First-principles data

formula, symmetry, system, theory, volume [Å^3/atom]
WHfSi₂, #47, at a pressure of 3 GPa, PET-OMat-S (machine-learned potential), 15.7